Computed values

At the PET-MAD-S 1.6+D3(BJ) (machine-learned potential) level, YScInN3 in I4mm (remark: without LO-TO splitting) shows a top optical phonon of 594 cm-1.